When the (100) facet of SrMnSb2 (P4/nmm) (4.4 Å film) is calculated with GGA-PBEsol (remark: not the ground state), the calculated electronic band gap is 0.00 eV.

When the (10-10) facet of La2Cu6P3 (P-62m) (12.4 Å film) is calculated with HSE, the calculated electronic band gap is 0.00 eV.

We ran HSE on the (010) facet of Ca2Ir2InSn3 (Cm) (10.8 Å film) and found that its calculated electronic band gap is 0.00 eV.

When Cs2MgCdSb2 (P-4m2) is calculated with HSE, the calculated electronic band gap is 0.71 eV.

We ran HISS+SOC on the (010) facet of RbNa2AuO2 (Pnnm) (10.1 Å film) and found that its calculated electronic band gap is 2.84 eV.

We ran HSE on the (11-20) surface of NiB4 (R-3m) (7.2 Å film) and found that its calculated electronic band gap is 0.00 eV.

When the (001) facet of Ba2Pb (Pnma) (21.2 Å film) is calculated with vdW-DF-cx, the calculated electronic band gap is 0.00 eV.

When the (101) facet of Sr4SnP (P4/mmm) (13.1 Å film) is calculated with HSE12, the calculated electronic band gap is 0.00 eV.

When the (100) facet of CaGa2SiN4 (I-42m) (9.8 Å film) is calculated with r²SCAN, the calculated electronic band gap is 0.78 eV.

When Sr2CuSb (I4/mmm) is calculated with DFT-LDA, the calculated electronic band gap is 0.19 eV.

We ran HSE on a (0001) film of Ag4Cu (about 11 Å thick ({111} on the underlying cubic axes)) and found that its calculated electronic band gap is 0.00 eV.

When Ta2NbWCo2 (Fmm2) is calculated with HSE, the calculated electronic band gap is 0.00 eV.